crystal & system & method & remark & reaction energy of the ligand's uptake [eV] \\
\hline
chlorinated m-HfO$_{2}$($\bar{1}$11) with 9.2 Cl/nm² & reaction Hf* + Cl* + Hacac(g) → Hf(acac)* + HCl(g) at a top Hf atom (originally bonded to 4 O and 3 Cl), in-plane supercell area: 1.31 nm2 & ωB97M-V//r²SCAN+rVV10 & not checked against measurements; includes the strain of a crowded layer; may include a rearrangement of the surface & -1.07 \\
non-crystalline AlF$_{3}$ & reaction Al* + F* + HNMe2(g) → Al(NMe2)* + HF(g) at a top Al atom (originally bonded to 5 F), in-plane supercell area: 1.39 nm2 & RPBE//r²SCAN+rVV10 & not checked against measurements; one site of one small amorphous model & 1.56 \\
amorphous Al2O3 with 7.2 F per nm² & reaction Al* + F* + SiCl4(g) → AlCl* + SiFCl3(g) at a top Al atom (originally bonded to 2 O and 2 F), 1.11 nm² cell & RPBE//r²SCAN+rVV10 & not checked against measurements; one patch of a glass that a learned potential made; the surface is metastable, as it has a lower form & -0.17 \\